Compound, Space group, Functional, Result, measured
Tl3Cu2O4, C2/c, r²SCAN shifted to the HSE06 gap, zero-frequency electronic refractive index 3.14; electronic part of the relative permittivity (εel) 9.83; refractive index at 589 nm 3.05; long-wavelength birefringence 0.421; birefringence at 589 nm 0.691; energy at which direct absorption first reaches 1 per micrometre 1.09 eV, -
CaAs2F12, No. 122, r²SCAN shifted to the HSE06 gap, zero-frequency electronic refractive index 1.36; electronic part of the relative permittivity (εel) 1.85; refractive index at 589 nm 1.37; long-wavelength birefringence 0.010; birefringence at 589 nm 0.010; constringence 100, -
VHfSc2O6, No. 146, r²SCAN+U shifted to the HSE06 gap, zero-frequency electronic refractive index 2.11; electronic part of the relative permittivity (εel) 4.47; refractive index at 589 nm 2.20; long-wavelength birefringence 0.060; birefringence at 589 nm 0.075; constringence 13, -
Pt5Ta4Ge5, No. 82, r²SCAN shifted to the HSE06 gap, zero-frequency electronic refractive index 3.98; electronic part of the relative permittivity (εel) 15.9; refractive index at 589 nm 5.17; long-wavelength birefringence 0.004; birefringence at 589 nm 0.058; energy at which direct absorption first reaches 1 per micrometre 2.11 eV, -
NpK3O4, No. 13, r²SCAN shifted to the HSE06 gap, zero-frequency electronic refractive index 1.79; electronic part of the relative permittivity (εel) 3.21; refractive index at 589 nm 1.83; long-wavelength birefringence 0.129; birefringence at 589 nm 0.149; constringence 23, -
Hg3CaF8, No. 221, r²SCAN shifted to the HSE06 gap+SOC, zero-frequency electronic refractive index 1.69; electronic part of the relative permittivity (εel) 2.87; refractive index at 589 nm 1.72; constringence 38; energy at which direct absorption first reaches 1 per micrometre 4.51 eV; computed absorption onset energy minus bandgap 1.14 eV, -
Rb3NdY2S6, C2/m, r²SCAN+rVV10 shifted to the HSE06 gap, zero-frequency electronic refractive index 2.14; electronic part of the relative permittivity (εel) 4.59; refractive index at 589 nm 2.24; long-wavelength birefringence 0.088; birefringence at 589 nm 0.111; constringence 15, -
Cs2TcClF5, I4mm, r²SCAN shifted to the HSE06 gap, zero-frequency electronic refractive index 1.58; electronic part of the relative permittivity (εel) 2.49; refractive index at 589 nm 1.59; long-wavelength birefringence 0.058; birefringence at 589 nm 0.065; constringence 51, -
BiAsF8, No. 11, r²SCAN shifted to the HSE06 gap+SOC, zero-frequency electronic refractive index 1.60; electronic part of the relative permittivity (εel) 2.56; refractive index at 589 nm 1.62; long-wavelength birefringence 0.035; birefringence at 589 nm 0.037; constringence 45, -
Sb2TeS2, C2/m, r²SCAN+rVV10 shifted to the HSE06 gap, zero-frequency electronic refractive index 3.63; electronic part of the relative permittivity (εel) 13.2; refractive index at 589 nm 4.37; long-wavelength birefringence 1.007; birefringence at 589 nm 1.536; energy at which direct absorption first reaches 1 per micrometre 0.94 eV, -
MnCr2NbO8, Cmmm, r²SCAN+U shifted to the HSE06 gap, zero-frequency electronic refractive index 3.34; electronic part of the relative permittivity (εel) 11.1; refractive index at 589 nm 2.49; long-wavelength birefringence 1.510; birefringence at 589 nm 1.155; energy at which direct absorption first reaches 1 per micrometre 0.97 eV, -
K2RuO3(OH)2, P212121, r²SCAN shifted to the HSE06 gap, zero-frequency electronic refractive index 1.82; electronic part of the relative permittivity (εel) 3.32; refractive index at 589 nm 1.88; long-wavelength birefringence 0.126; birefringence at 589 nm 0.143; constringence 19, -
Cu2Mg2(PO4)2(OH)2·5H2O, C2/c, r²SCAN+rVV10 shifted to the HSE06 gap, zero-frequency electronic refractive index 1.59; electronic part of the relative permittivity (εel) 2.52; refractive index at 589 nm 1.60; long-wavelength birefringence 0.037; birefringence at 589 nm 0.045; constringence 50, "refractive index 1.584 (nissonite, at 589 nm, least principal value)"
CrZnBi2O6, No. 1, r²SCAN+U shifted to the HSE06 gap, zero-frequency electronic refractive index 2.42; electronic part of the relative permittivity (εel) 5.83; refractive index at 589 nm 2.64; long-wavelength birefringence 0.167; birefringence at 589 nm 0.276; energy at which direct absorption first reaches 1 per micrometre 2.21 eV, -
KTP-type KGeO5P, -, r²SCAN shifted to the HSE06 gap, zero-frequency electronic refractive index 1.65; electronic part of the relative permittivity (εel) 2.73; refractive index at 589 nm 1.67; long-wavelength birefringence 0.004; birefringence at 589 nm 0.005; constringence 69, "refractive index 1.6732 (at 589 nm, greatest principal value)"
RhCuRbCl6, No. 5, r²SCAN+rVV10 shifted to the HSE06 gap, zero-frequency electronic refractive index 1.88; electronic part of the relative permittivity (εel) 3.55; refractive index at 589 nm 1.98; long-wavelength birefringence 0.133; birefringence at 589 nm 0.195; energy at which direct absorption first reaches 1 per micrometre 2.48 eV, -
In2BiTe4, No. 126, r²SCAN+rVV10 shifted to the HSE06 gap, zero-frequency electronic refractive index 3.27; electronic part of the relative permittivity (εel) 10.7; refractive index at 589 nm 4.16; long-wavelength birefringence 0.165; birefringence at 589 nm 0.413; energy at which direct absorption first reaches 1 per micrometre 1.79 eV, -
Ta2CrO5N, No. 8, r²SCAN+U shifted to the HSE06 gap, zero-frequency electronic refractive index 2.38; electronic part of the relative permittivity (εel) 5.64; refractive index at 589 nm 2.48; long-wavelength birefringence 0.298; birefringence at 589 nm 0.346; constringence 18, -
CsGd2Ag3Te5, Cmcm, r²SCAN+rVV10 shifted to the HSE06 gap, zero-frequency electronic refractive index 2.89; electronic part of the relative permittivity (εel) 8.36; refractive index at 589 nm 3.55; long-wavelength birefringence 0.166; birefringence at 589 nm 0.335; energy at which direct absorption first reaches 1 per micrometre 1.89 eV, -
AlAgBr2Cl2, No. 1, r²SCAN+rVV10 shifted to the HSE06 gap, zero-frequency electronic refractive index 1.76; electronic part of the relative permittivity (εel) 3.11; refractive index at 589 nm 1.79; long-wavelength birefringence 0.037; birefringence at 589 nm 0.041; constringence 37, -
Cs2TiI2Br4, I4/mmm, r²SCAN+rVV10 shifted to the HSE06 gap, zero-frequency electronic refractive index 2.12; electronic part of the relative permittivity (εel) 4.50; refractive index at 589 nm 2.45; long-wavelength birefringence 0.103; birefringence at 589 nm 0.203; energy at which direct absorption first reaches 1 per micrometre 2.25 eV, -
BiIn3S4, Cc, r²SCAN+rVV10 shifted to the HSE06 gap, zero-frequency electronic refractive index 3.09; electronic part of the relative permittivity (εel) 9.55; refractive index at 589 nm 3.82; long-wavelength birefringence 0.054; birefringence at 589 nm 0.658; energy at which direct absorption first reaches 1 per micrometre 1.35 eV, -
Ta3O6N, No. 8, r²SCAN shifted to the HSE06 gap, zero-frequency electronic refractive index 2.19; electronic part of the relative permittivity (εel) 4.80; refractive index at 589 nm 2.27; long-wavelength birefringence 0.028; birefringence at 589 nm 0.031; constringence 21, -
CaSrS2, No. 166, r²SCAN+rVV10 shifted to the HSE06 gap, zero-frequency electronic refractive index 2.10; electronic part of the relative permittivity (εel) 4.43; refractive index at 589 nm 2.18; long-wavelength birefringence 0.002; birefringence at 589 nm 0.003; constringence 19, -
C12H10F3N3O, P-1, r²SCAN+rVV10 shifted to the HSE06 gap, zero-frequency electronic refractive index 1.68; electronic part of the relative permittivity (εel) 2.82; refractive index at 589 nm 1.71; long-wavelength birefringence 0.194; birefringence at 589 nm 0.221; constringence 27, -
CrPd2O6, No. 2, r²SCAN+rVV10 shifted to the HSE06 gap, zero-frequency electronic refractive index 2.89; electronic part of the relative permittivity (εel) 8.38; refractive index at 589 nm 3.83; long-wavelength birefringence 1.068; birefringence at 589 nm 2.746; energy at which direct absorption first reaches 1 per micrometre 2.19 eV, -
HfCuCsS3, No. 63, r²SCAN shifted to the HSE06 gap, zero-frequency electronic refractive index 2.50; electronic part of the relative permittivity (εel) 6.26; refractive index at 589 nm 2.72; long-wavelength birefringence 0.340; birefringence at 589 nm 0.527; energy at which direct absorption first reaches 1 per micrometre 1.71 eV, -
AlAuSe2, No. 84, r²SCAN+rVV10 shifted to the HSE06 gap, zero-frequency electronic refractive index 2.36; electronic part of the relative permittivity (εel) 5.55; refractive index at 589 nm 2.47; long-wavelength birefringence 0.020; birefringence at 589 nm 0.013; constringence 16, -
Pb2TlKBr6, No. 146, r²SCAN+rVV10 shifted to the HSE06 gap, zero-frequency electronic refractive index 2.08; electronic part of the relative permittivity (εel) 4.31; refractive index at 589 nm 2.19; long-wavelength birefringence 0.041; birefringence at 589 nm 0.048; constringence 12, -
SnCrMnO6, No. 102, r²SCAN+U shifted to the HSE06 gap, zero-frequency electronic refractive index 2.52; electronic part of the relative permittivity (εel) 6.34; refractive index at 589 nm 2.82; long-wavelength birefringence 0.039; birefringence at 589 nm 0.001; energy at which direct absorption first reaches 1 per micrometre 2.31 eV, -
LaMgGeBr, R-3m, r²SCAN+rVV10 shifted to the HSE06 gap, zero-frequency electronic refractive index 3.10; electronic part of the relative permittivity (εel) 9.61; refractive index at 589 nm 4.23; long-wavelength birefringence 0.165; birefringence at 589 nm 0.077; energy at which direct absorption first reaches 1 per micrometre 1.56 eV, -
UK2GeS4, No. 10, r²SCAN+rVV10 shifted to the HSE06 gap, zero-frequency electronic refractive index 2.36; electronic part of the relative permittivity (εel) 5.57; refractive index at 589 nm 2.51; long-wavelength birefringence 0.284; birefringence at 589 nm 0.431; energy at which direct absorption first reaches 1 per micrometre 2.63 eV, -